a 5-atom Pt cluster on bare RuO2(110), lowest form found, unreacted with the surface / DFT-PBEsol (remark: the same calculation in r2SCAN+rVV10 missed its lab check; the program warned about an electronic state; the slab's magnetism may be an artefact) / E$_{b}$ = (E$_{slab}$ + n E$_{atom}$ − E$_{cluster}$/slab)/n 5.15 eV
the reaction Al(CH3CH(CH2)CH3)2* → Al(CH3CH(CH2)CH3)* + CH3CH(CH2)CH3* on Al/Cu-terminated η2-CuAl(001) (axes b < c < a) / r²SCAN+rVV10//rev-vdW-DF2 (remark: the same calculation in rev-vdW-DF2 missed its lab check) / reaction barrier measured from the adsorbed reactant 0.38 eV
amorphous GaZnO_x (Ga/Zn = 1/2), Zn atom (bonded to 4 O; 3.72 Å from the defect) at an O vacancy (charge 0; the missing O was bonded to 1 Ga and 2 Zn; nearest metals Zn at 1.3 Å, Ga at 1.6 Å, Zn at 2.2 Å, Zn at 3.4 Å and Ga at 3.4 Å) / DFT-r2SCAN (remark: not checked against measurements; a learned potential made the glass; with the core hole its sign may differ) / Zn 1s binding energy shift in the initial-state approximation, relative to the Zn mean in the pristine film -0.06 eV / initial-state zinc 1s core-electron binding energy minus that of the same atom without the defect -0.04 eV
single In adatom on hydroxylated monoclinic HfO2(-111), with 2.3 terminal OH and 2.3 bridging OH per nm², unreacted on the surface / r²SCAN+rVV10 (remark: this method missed its lab check) / adatom adsorption energy vs. free atom, sign chosen so that positive means bound 1.61 eV
SiH3(NMe2) adsorbed on Ge(111), with one Cl on each top Ge atom, coverage 0.80 × 10¹⁴ cm⁻², molecular state / ωB97M-V//r²SCAN+rVV10 (remark: not checked against measurements) / ΔE$_{ads}$ (negative means binding) -0.35 eV
Zr–N bond scission by H$_{3}$PO$_{4}$(aq) in the Zr(OH)$_{3}$-NHZr(OH)$_{3}$ cluster model of an oxidized Zr nitride surface, 3 extra explicit H2O, [etchant] = 1 M, incoming ligand coordinates to the metal first / ωB97M-V/C-PCM//B3LYP-D4 (remark: this method missed its lab check; includes the metal's uptake of water; the metal may hold too few waters; forms with a further bridge, which can be much lower, were left out) / ΔG of TS2 vs. separated reactants (Zr–N cleavage, 25 °C) -188.6 kJ mol⁻¹
reaction in water of the HF$_{2}$⁻ anion with the silicon nitride model compound Si(OH)$_{3}$-NHSiH$_{3}$ to break the Si–N bond, 4 additional explicit water molecules, 1 M etchant, associative mechanism / ωB97M-V/SMD//B3LYP-D4 (remark: this method missed its lab check) / G(product complex) − G(separated reactants) at 25 °C -35.1 kJ mol⁻¹
wurtzite ZnO [P63mc], Ag on Zn's site next to Na on Zn's site, in its lowest form at each charge / DFT-HSE06 (remark: not checked against measurements) / relaxation volume for q = -1, E$_{F}$ at the VBM 11.2 Å3 / relaxation volume of the defect with charge -1, electron chemical potential at the CBM 8.6 Å3 / biaxial strain coefficient of the formation energy ((001) plane, tensile strain positive) in charge state -1, Fermi energy at the valence-band maximum -106 meV/% / minimum ∂E$_{form}$/∂ε over orientations, uniaxial tension along [100] with lateral relaxation, charge state -1, Fermi level at E$_{v}$ -34 meV/% / max. dE_f/dε over orientations (uniaxial stress ∥ [100], tensile ε > 0, q = -1, E$_{F}$ = E$_{VBM}$) -28 meV/%
indium gallium zinc oxide InGaZnO$_{4}$ [P2/m, no. 10], Zn–W defect pair (ZnGa–WIn), Ga and Zn ordered in rows, charge +1, spin 1/2, on the In site with 6 O at a mean 2.19 Å, about C1 symmetry, nucleus: W with 6 O at 1.87 to 2.07 Å, part of the defect and with the most spin / r²SCAN on HSE06 geometries (remark: transition-metal guests' couplings missed their lab check; the orbital term is left out, and may be large; the isotropic part lacks core polarization; in a test radical the isotropic part was over 25% off the all-electron value) / ¹⁸³W anisotropic HFCC (A∥ − A$_{iso}$)/2 -28.9 MHz
an extra Ni atom in phosphosilicate glass with one P to eight Si, mean over cells' lowest sites / r²SCAN+rVV10 on r²SCAN geometries (remark: not checked against measurements; the glass is a bond-switching model) / (2+/+) charge transition level above the VBM 1.58 eV / (+/0) charge transition level above the VBM 3.34 eV / (0/-) charge transition level above the VBM 3.97 eV
α-Al$_{2}$O$_{3}$ [R$\bar{3}$c, no. 167], Re on the Al site (ReAl), total magnetic moment 0 μB for q = +4 and 1 μB for q = +3 / HISS (remark: an unsure charge correction; such values missed their lab check) / E(q = +4, R$_{eq}$ of q = +3) − E(q = +4, R$_{eq}$ of q = +4) 1.21 eV / Huang–Rhys factor in charge state +4, starting from the geometry of charge state +3 16 / 1D effective phonon energy ħΩ, charge +4, +4/+3 CCD 68 meV / E(q = +3, R$_{eq}$ of q = +4) − E(q = +3, R$_{eq}$ of q = +3) 1.23 eV / Huang–Rhys factor in charge state +3, starting from the geometry of charge state +4 16 / 1D effective phonon energy ħΩ, charge +3, +4/+3 CCD 68 meV
V_O near the a-Al$_{2}$O$_{3}$/1L-MoS$_{2}$ interface, interface 1, depth 1.5 Å into a-Al$_{2}$O$_{3}$, 3 aluminum neighbors / HSE06+D3(BJ) (remark: one site in one model; shallow levels aren't counted; includes a wider rearrangement of the stack; a lower structure may be missing) / stable charge state across the band gap of monolayer MoS$_{2}$ 2 e